| compound | space group | functional | transmittance of daylight through a film 10 nm thick [%] |
|---|---|---|---|
| Na4Bi2Te | #139 | r2SCAN | 90 |